| formula | symmetry | system | method | result |
|---|---|---|---|---|
| CaZn | Cmcm, #63 | - | DFT-PBEsol | mean density of states in a window of roughly ±0.2 eV centred on E<sub>F</sub> 0.814 states/eV per atom |
| La<sub>2</sub>FeTe | R-3m, #166 | using the La<sub>2</sub>GaTe cell parameters | DFT-PBEsol | mean density of states in a window of roughly ±0.2 eV centred on E<sub>F</sub> 1.582 states/eV per atom; average electron speed at the Fermi level 1.969 10⁵ m/s; spin polarization near the Fermi level -54.62 %; shear modulus (VRH average) 8.91 GPa; E<sub>VRH</sub> 24.53 GPa; c<sub>11</sub> 52.58 GPa |